We ran r2SCAN+rVV10 on adsorbed Si2H6 on β-Ga2O3(010) after fluorination to 2.9 terminal plus 8.7 bridging F per nm² (coverage 0.73 per nm², reacted: split into SiH2F (with F from the surface, on O) and SiH4 (unbound), 1 Si-H and 1 Si-Si bonds opened and 1 Si-H bond formed) (remark: not checked against measurements; the surface is metastable, as it has a lower form; other products may be lower) and found that its energy of reactive adsorption from the gas phase, negative for exothermic adsorption is -1.11 eV.
We ran CCSD(T)//ωB97X-D3(BJ) on the gas-phase dissociative electron attachment e⁻ + SnCl3(NHMe) → SnCl3 + NHMe⁻ (remark: not checked against measurements) and found that its thermochemical reaction threshold ΔE(0 K) is 2.42 eV.